CCSD(T)//ωB97X-D3(BJ) gives gaseous HfCp (name: (cyclopentadienyl)hafnium) (remark: not checked against measurements; spin-contaminated; a ground state's spin is unsure) an adiabatic ionization energy of 6.16 eV.
HSE06 gives Cu on Ga's site next to a vacancy of As in zinc-blende GaAs (F-43m) (in its lowest form at each charge) a change in formation energy at a hydrostatic volume change of -1.5% (charge +1, Fermi level at the valence band top) of 94 meV, a change in formation energy at a hydrostatic volume change of +1.5% (charge +1, Fermi level at the valence band top) of -100 meV, a change in formation energy at -2% biaxial strain in the (001) plane in the most favourable orientation (charge +1, Fermi level at the valence band top) of 180 meV, a change in formation energy at +2% biaxial strain in the (001) plane in the most favourable orientation (charge +1, Fermi level at the valence band top) of -54 meV, a change in formation energy at -1% strain under uniaxial stress along [110] in the most favourable orientation (charge +1, Fermi level at the valence band top) of 71 meV and a change in formation energy at +1% strain under uniaxial stress along [110] in the most favourable orientation (charge +1, Fermi level at the valence band top) of -26 meV.
CCSD(T)//ωB97X-D3(BJ) gives gaseous YCl2I (name: dichloroiodoyttrium) (remark: not checked against measurements) a vertical ionization energy of 9.94 eV, an adiabatic ionization energy of 9.58 eV and an adiabatic electron affinity of 1.66 eV.
LAK on r2SCAN geometries gives an O atom (bonded to 2 Ga and 1 Zn; 2.64 Å from the defect) at an O vacancy (charge +2; the missing O was bonded to 1 In, 1 Ga and 1 Zn; nearest metals Zn at 1.9 Å, In at 2.2 Å, Ga at 2.5 Å, Ga at 3.2 Å and Ga at 3.3 Å) in low-density non-crystalline InGaZnO₄ (mass density 4.75 g/cm³) (remark: such values missed their lab check; a learned potential made the glass) a quadrupole coupling C_Q of ¹⁷O of 5.04 MHz.